Simulation summary

PBEsol gives bcc iron (+1.2% uniaxial strain parallel to [001]) a density of 8.548 g/cm³, a mean distance to the nearest neighbour of 2.416 Å, a shortest distance from Fe to its first shell of neighbours of 2.416 Å, a longest distance from Fe to its first shell of neighbours of 2.416 Å and a mean transverse strain of -0.406 %. In the lab, unstrained Fe (Im-3m) shows a density of 7870 kg/m³ (at STP).

PBEsol gives Sc2SnO5 [Cmcm] a density of 4.483 g/cm³, a mean distance to the nearest neighbour of 2.030 Å, a lattice constant a of 3.929 Å, a lattice constant b of 10.42 Å, a lattice constant c of 10.44 Å and a mean distance from the Sc site to its 6 nearest neighbours of 2.126 Å.

PBEsol predicts that In2ClBr [R-3m] has a density of 4.416 g/cm³, a mean distance to the nearest neighbour of 3.164 Å, a lattice constant a of 4.529 Å, a lattice constant c of 21.91 Å and a mean distance from the In site to its 6 nearest neighbours of 3.190 Å.

rev-vdW-DF2 gives SnPbSTe [R3m] a density of 6.893 g/cm³, a mean distance to the nearest neighbour of 3.014 Å, a lattice constant a of 4.361 Å, a lattice constant c of 21.31 Å and a mean distance from the Pb site to its 6 nearest neighbours of 3.117 Å.